Simulation summary

When the reaction Ru(EtCp)2 → C14H17Ru* + H* (by C-H scission; Ru(EtCp)2 = bis(ethylcyclopentadienyl)ruthenium) at a full inhibitor layer of 1,2,4-triazole (bound by triazole → C2H2N3* + ½ H2; 5.4 per nm²) on clean Cu(111) (cell footprint 1.48 nm², gas pressure set to 10 Pa) is calculated with transition-state theory on rev-vdW-DF2//r2SCAN+rVV10 (remark: not checked against measurements; a lower path may exist; assumes that the H is carried off; the inhibitors move aside, over an unknown barrier; with estimated vibrations), the log10 of the net rate per site in s⁻¹, ignoring competing reactions (150 °C) is -16.2, the log10 of the net rate per site in s⁻¹, ignoring competing reactions (250 °C) is -13.2 and the log10 of the net rate per site in s⁻¹, ignoring competing reactions (350 °C) is -11.2.

When the reaction TaCl5 → TaCl4* + Cl* at a full inhibitor layer of (dimethylamino)trimethylsilane (bound by SiMe3(NMe2) → SiC5H14N* + ½ H2; 1.9 per nm²), less one molecule per cell, on bare Ru(0001) (1.57 nm² cell, gas at 10 Pa) is calculated with transition-state theory on r2SCAN+rVV10 (remark: not checked against measurements; an unconfirmed saddle; the product can fall back, so it assumes a further step that takes 1 s; with estimated vibrations), the log10 of the net rate per site in s⁻¹, ignoring competing reactions (250 °C) is 1.0, the log10 of the net rate per site in s⁻¹, ignoring competing reactions (400 °C) is 0.9 and the log10 of the net rate per site in s⁻¹, ignoring competing reactions (550 °C) is 0.8.

We ran transition-state theory on optB88-vdW//r2SCAN+rVV10 on the reaction HfCp(NMe2)3 → HfCp(NMe2)3* (between the inhibitors; HfCp(NMe2)3 = (cyclopentadienyl)tris(dimethylamido)hafnium) at a full inhibitor layer of 1,3-dimethylimidazol-2-ylidene (bound by IMe + H* → C5H9N2*; 0.8 per nm²) on amorphous HfO2 with 6.7 OH per 100 Å² of surface (cell footprint 1.19 nm², gas pressure set to 10 Pa) (remark: not checked against measurements; from a constrained structure, not a true saddle; one patch of a glass that a learned potential made; the product can fall back, so it assumes a further step that takes 1 s; the top may be a constrained point on the way into the layer; with estimated vibrations) and found that its log10 of the net rate per site in s⁻¹, ignoring competing reactions (150 °C) is 2.8, its log10 of the net rate per site in s⁻¹, ignoring competing reactions (250 °C) is -1.3 and its log10 of the net rate per site in s⁻¹, ignoring competing reactions (350 °C) is -4.2.

We ran transition-state theory on rev-vdW-DF2//r2SCAN+rVV10 on the reaction MoCl5 → MoCl4* + Cl* at a full inhibitor layer of aniline (bound by aniline → aniline*; 1.3 per nm²) on bare Ir(111) (1.59 nm² cell, gas at 10 Pa) (remark: not checked against measurements; with estimated vibrations) and found that its log10 of the net rate per site in s⁻¹, ignoring competing reactions (250 °C) is 4.1, its log10 of the net rate per site in s⁻¹, ignoring competing reactions (400 °C) is 4.1 and its log10 of the net rate per site in s⁻¹, ignoring competing reactions (550 °C) is 4.0.

When the reaction C6H11* + H2 → C6H12 + H* at a full inhibitor layer of 3-hexyne (bound by hexyne + H* → C6H11*; 2.7 per nm²) on amorphous MoO3, OH coverage 4.1 nm⁻² (native MoOx model) (cell footprint 1.46 nm², gas pressure set to 10 Pa) is calculated with transition-state theory on optB88-vdW//r2SCAN+rVV10 (remark: r2SCAN+rVV10 missed its lab check on layers' densities and losses; one patch of a glass that a learned potential made; the loss may only thin the layer), the log10 of the net rate per site in s⁻¹, ignoring competing reactions (150 °C) is -15.8, the log10 of the net rate per site in s⁻¹, ignoring competing reactions (250 °C) is -12.1, the log10 of the net rate per site in s⁻¹, ignoring competing reactions (350 °C) is -9.6 and the log10 of the net rate per site in s⁻¹, ignoring competing reactions (450 °C) is -7.8.

We ran transition-state theory on rev-vdW-DF2//r2SCAN+rVV10 on the reaction Ru(EtCp)2 → C14H17Ru* + H* (by C-H scission, on the surface's metal atoms; Ru(EtCp)2 = bis(ethylcyclopentadienyl)ruthenium) at a full inhibitor layer of pentanenitrile (bound by BuCN → C5H8N* + ½ H2; 2.8 per nm²), less one molecule per cell, on clean TiN(100) surface (cell footprint 1.78 nm², gas pressure set to 10 Pa) (remark: not checked against measurements; assumes that the H is carried off; its electronic state is in doubt; no saddle was found; other bonds change too; the products lie above the transition state; with estimated vibrations) and found that its log10 of the net rate per site in s⁻¹, ignoring competing reactions (150 °C) is -4.2, its log10 of the net rate per site in s⁻¹, ignoring competing reactions (250 °C) is -3.4 and its log10 of the net rate per site in s⁻¹, ignoring competing reactions (350 °C) is -3.0.

When the reaction MoCl5 → MoCl4* + Cl* at a full inhibitor layer of FC6H4NH2 (bound by FC6H4NH2 + OH* → C6H5NF* + H2O; 3.6 per nm²), less one molecule per cell, on amorphous Al2O3 with 7.2 OH per 100 Å² of surface (cell footprint 1.11 nm², gas pressure set to 10 Pa) is calculated with transition-state theory on r2SCAN+rVV10 (remark: not checked against measurements; an unconfirmed saddle; in the adsorbed product the ligand only bridges to the surface; one patch of a glass that a learned potential made; the product can fall back, so it assumes a further step that takes 1 s; the slab has a lower form; with estimated vibrations), the log10 of the net rate per site in s⁻¹, ignoring competing reactions (250 °C) is 1.5, the log10 of the net rate per site in s⁻¹, ignoring competing reactions (400 °C) is -1.8 and the log10 of the net rate per site in s⁻¹, ignoring competing reactions (550 °C) is -4.0.

We ran transition-state theory on r2SCAN+rVV10 on the reaction Ru(acac)(CO)2* + H2 → RuH(CO)2* + Hacac on amorphous Si3N4 with 4.3 NH2 and 4.3 NH per nm², carrying the product of N-H* + Ru(acac)2(CO)2 → N-Ru(acac)(CO)2* + Hacac (cell footprint 2.33 nm², gas pressure set to 10 Pa) (remark: not checked against measurements; its edge-sharing tetrahedra may be unusually reactive; one patch of a glass that a learned potential made; the precursor's own reaction is doubtful; the slab has a lower form) and found that its log10 of the net rate per site in s⁻¹, ignoring competing reactions (150 °C) is -4.4, its log10 of the net rate per site in s⁻¹, ignoring competing reactions (250 °C) is -3.1, its log10 of the net rate per site in s⁻¹, ignoring competing reactions (350 °C) is -2.3 and its log10 of the net rate per site in s⁻¹, ignoring competing reactions (450 °C) is -1.6.

We ran transition-state theory on HSE06-D3(BJ)//r2SCAN+rVV10 on the reaction O-H* + HfCl4 → O-HfCl3* + HCl at a full inhibitor layer of (dimethylamino)trimethylsilane (bound by SiMe3(NMe2) + H* → SiC3H9* + C2H7N; 3.3 per nm²), less one molecule per cell, on Si0.5Ge0.5(100) surface with each dimer's Si bearing OH and its Ge bearing H, on alternate sides of the dimer row (cell footprint 1.22 nm², gas pressure set to 10 Pa) (remark: not checked against measurements; one random arrangement of the alloy; with estimated vibrations) and found that its log10 of the net rate per site in s⁻¹, ignoring competing reactions (150 °C) is 2.8, its log10 of the net rate per site in s⁻¹, ignoring competing reactions (250 °C) is 3.1 and its log10 of the net rate per site in s⁻¹, ignoring competing reactions (350 °C) is 2.5.

When the reaction [C2H5O]* + HfCl4 → Cl* + [C2H5O]HfCl3 at a full inhibitor layer of (3-aminopropyl)triethoxysilane (bound by APTES → SiC7H18NO2* + C2H5O*; 1.3 per nm²) on clean W(110) (cell footprint 1.48 nm², gas pressure set to 10 Pa) is calculated with transition-state theory on rev-vdW-DF2//r2SCAN+rVV10 (remark: not checked against measurements; the reference layer relaxed to a lower form; with estimated vibrations), the log10 of the net rate per site in s⁻¹, ignoring competing reactions (150 °C) is -9.0, the log10 of the net rate per site in s⁻¹, ignoring competing reactions (250 °C) is -7.5 and the log10 of the net rate per site in s⁻¹, ignoring competing reactions (350 °C) is -6.5.

When the reaction O-H* + Ru(EtCp)2 → O-Ru(EtCp)* + EtCpH (Ru(EtCp)2 = bis(ethylcyclopentadienyl)ruthenium) at a full inhibitor layer of trimethoxy(propyl)silane (bound by Si(nPr)(OMe)3 + H* → SiC5H13O2* + CH4O; 2.8 per nm²), less one molecule per cell, on amorphous SiO2 with 4.1 OH per nm² (1.45 nm² cell, gas at 10 Pa) is calculated with transition-state theory on r2SCAN+rVV10 (remark: not checked against measurements; one patch of a glass that a learned potential made; the slab has a lower form; with estimated vibrations), the log10 of the net rate per site in s⁻¹, ignoring competing reactions (150 °C) is -22.5.

When the reaction Mo(CO)6 → Mo(CO)5* + CO* at a full inhibitor layer of ethanethiol (bound by EtSH → C2H5S* + ½ H2; 5.9 per nm²), less one molecule per cell, on clean Mo(110) (cell footprint 1.54 nm², gas pressure set to 10 Pa) is calculated with transition-state theory on rev-vdW-DF2//r2SCAN+rVV10 (remark: not checked against measurements; from a constrained structure, not a true saddle; the inhibitors move aside, over an unknown barrier; the top may be a constrained point on the way into the layer; with estimated vibrations), the log10 of the net rate per site in s⁻¹, ignoring competing reactions (150 °C) is -17.7, the log10 of the net rate per site in s⁻¹, ignoring competing reactions (250 °C) is -14.9 and the log10 of the net rate per site in s⁻¹, ignoring competing reactions (350 °C) is -13.0.